DFT results

According to HSE06, an O vacancy with added N near the interface of amorphous Al2O3 on bixbyite In2O3(001) (0.0 Å into the bixbyite In2O3 from interface 1) (remark: one site in one model; this method missed its lab check) has a transition level above valence band of bixbyite In2O3 (0/-1) of 2.07 eV.